Compound; Space group; Method; Computed band gap [eV]
Mn1 Pt5; Cmmm; HSEsol; 0.00